Calculated properties

Calculations on cubic rhenium trioxide (uniaxial ε_[111] = +1.5%, ε⊥ = 0) with WC yield a DOS near EF (about ±0.2 eV) of 0.225 states/eV per atom, an avg. Fermi velocity vF of 8.551 10⁵ m/s, an energy difference ΔE with respect to the unstrained lattice of 3.246 meV per atom and a stress along the uniaxial loading direction (positive for tension) of 5.080 GPa.

With GGA-PBEsol, we obtain for Sc2TaC2 in C2/c a DOS near EF (about ±0.2 eV) of 0.422 states/eV per atom, a VRH shear modulus G of 112.3 GPa, a Young's modulus E in the Hill approximation of 269.6 GPa, a Poisson's ratio (Hill) of 0.201, a longitudinal sound speed in the polycrystalline material of 6.594 km/s and a speed of sound (shear waves, polycrystal) of 4.034 km/s.

With r²SCAN, we obtain for TaWNbRu in F-43m, cubic a DOS near EF (about ±0.2 eV) of 0.486 states/eV per atom.

Calculations on B27-titanium monoboride with PBEsol+SOC yield a DOS near EF (about ±0.2 eV) of 0.509 states/eV per atom.

With OFR2, we obtain for YScAg4 in C2/m, monoclinic a DOS near EF (about ±0.2 eV) of 0.394 states/eV per atom.

Calculations on Sn4CGe3 in P3m1, trigonal with HSE yield a DOS near EF (about ±0.2 eV) of 0.095 states/eV per atom.

With HSE12s, we obtain for Hf6NiSb2 in P-62m (on the lattice of Hf6NiGa2) a DOS near EF (about ±0.2 eV) of 0.412 states/eV per atom.

With r²SCAN, we obtain for dinickel germanide in P-62m, hexagonal a DOS near EF (about ±0.2 eV) of 0.310 states/eV per atom.

Calculations on Al3BN2Sb2 in P3m1, trigonal with GGA-PBEsol yield a DOS near EF (about ±0.2 eV) of 0.191 states/eV per atom.

With r2SCAN+SOC, we obtain for LuAu4Sn in P6/mmm a DOS near EF (about ±0.2 eV) of 0.383 states/eV per atom.

Calculations on Hf2InN in R3m, rhombohedral with r2SCAN+rVV10 yield a DOS near EF (about ±0.2 eV) of 0.351 states/eV per atom and an avg. Fermi velocity vF of 5.110 10⁵ m/s.

With optPBE-vdW, we obtain for VPd in Pmma, orthorhombic (uniaxial strain ε = +1.5% along [100]) a DOS near EF (about ±0.2 eV) of 1.360 states/eV per atom, an avg. Fermi velocity vF of 2.579 10⁵ m/s, an energy difference ΔE with respect to the unstrained lattice of 2.559 meV per atom and a stress along the uniaxial loading direction (positive for tension) of 3.540 GPa.